Computed values

Crystal & Space group & System & observed & Theory & Result \\
\hline
Nb2TaZrN4 & P3m1, #156 & - & - & LDA & DOS near E_F (about ±0.2 eV) 0.203 states/eV per atom \\
BiRu2LaO6 & R32, #155 & - & - & PBEsol & DOS near E_F (about ±0.2 eV) 0.572 states/eV per atom; spin polarisation near the Fermi level -54.13 %; largest single-site spin moment (m_max) 0.736 μB \\
β-Sn & I41/amd, #141 & - & - & r2SCAN & DOS near E_F (about ±0.2 eV) 0.464 states/eV per atom; Fermi velocity averaged over the Fermi surface 13.02 10⁵ m/s \\
fluorite-type CoSi2 & - & - & Young's modulus = 160 GPa, C11 = 225 GPa (single crystal, 298 K, ultrasonic), C12 = 138 GPa (single crystal, 298 K, ultrasonic) & LDA & DOS near E_F (about ±0.2 eV) 0.334 states/eV per atom; Fermi velocity averaged over the Fermi surface 7.607 10⁵ m/s; G_VRH 78.46 GPa; aggregate Young's modulus Y (VRH) 208.0 GPa; C11 273.8 GPa; C12 160.7 GPa \\
ordered Hf0.5Ti0.5N & Pmmn, #59 & +0.75% biaxial strain in the (001) plane & - & PBE & DOS near E_F (about ±0.2 eV) 0.378 states/eV per atom; ΔE vs. the undeformed cell 2.018 meV atom⁻¹; mean in-plane stress (negative in compression) 4.016 GPa \\
InMn3C & Pm-3m, #221 & on the lattice of Ti3InC & - & revPBE & DOS near E_F (about ±0.2 eV) 0.613 states/eV per atom; spin polarisation near the Fermi level -48.46 %; largest single-site spin moment (m_max) 3.336 μB \\
GePbCSn & R3m, #160 & - & - & rev-vdW-DF2 & DOS near E_F (about ±0.2 eV) 0.211 states/eV per atom; Fermi velocity averaged over the Fermi surface 4.946 10⁵ m/s \\
PdPtTe2 & P-3m1 & at 2 GPa & - & PBE & DOS near E_F (about ±0.2 eV) 0.511 states/eV per atom \\
Ta2Hf & Fd-3m, #227 & - & - & PBEsol & DOS near E_F (about ±0.2 eV) 2.039 states/eV per atom \\
Co2Ru & P-3m1, #164 & - & - & LDA & DOS near E_F (about ±0.2 eV) 1.544 states/eV per atom; Fermi velocity averaged over the Fermi surface 3.130 10⁵ m/s; spin polarisation near the Fermi level -21.22 %; largest single-site spin moment (m_max) 1.325 μB \\
ZrW2Mo & P2/m & at 10 GPa & - & SCAN & DOS near E_F (about ±0.2 eV) 0.714 states/eV per atom; Fermi velocity averaged over the Fermi surface 5.321 10⁵ m/s \\
ordered GaP0.25Sb0.75 & Pmm2, #25 & on the lattice of In4PSb3 & - & SCAN & DOS near E_F (about ±0.2 eV) 0.037 states/eV per atom \\
WCS & C2/m & at 2.5 GPa & - & r2SCAN & DOS near E_F (about ±0.2 eV) 0.372 states/eV per atom \\
GaSb & I-4m2, #119 & at 1.5 GPa & - & WC & DOS near E_F (about ±0.2 eV) 0.384 states/eV per atom; Fermi velocity averaged over the Fermi surface 12.12 10⁵ m/s \\
ordered Ta0.5Nb0.5Ru3 & P4/mmm, #123 & -1.6% biaxial strain in the (001) plane & - & LDA & DOS near E_F (about ±0.2 eV) 1.095 states/eV per atom; mean in-plane stress (negative in compression) -7.195 GPa \\
Zr2Ti3N5 & R-3m & +2% uniaxial strain along [1-100] & - & PBE & DOS near E_F (about ±0.2 eV) 0.420 states/eV per atom; ΔE vs. the undeformed cell 4.523 meV atom⁻¹; uniaxial stress (tension positive) 6.983 GPa \\